Simulation summary

With hybrid DFT (HSE06), we obtain for Fe6CSi2 in P-62m (spins ferromagnetic) a calculated Eg of 0.00 eV.
Calculations on GaAlTi4C2 in No. 187 with DFT (r2SCAN) yield a calculated Eg of 0.00 eV.
Calculations on AgCoLa2 in No. 11 (-0.75% uniaxial strain along [010]) with DFT (r2SCAN) yield a calculated Eg of 0.00 eV.
Calculations on Ag7Cu2 in No. 162 (at 12 GPa) with DFT-PBEsol yield a calculated Eg of 0.00 eV.